First-principles data

Q: What does r²SCAN with HSE06 band edges give for a Mg-site vacancy (V_Mg) in Hf2MgO5 (space group Cmcm, orthorhombic)?
A: The emission width at 300 K (electron capture at charge -1) is 0.79 eV.